First-principles data

compound	space group	functional	net magnetic moment [μB per atom]
MgAgAs-type LuNiSb	-	DFT (r2SCAN)	0.00
CaCu$_{2}$Si	P6$_{3}$/mmc, No. 194	DFT (r2SCAN)	0.00
I$_{2}$PtTeY$_{3}$	R3m, No. 160	optB86b-vdW	0.00
IrPa	Cmcm, No. 63	DFT (r2SCAN)	0.00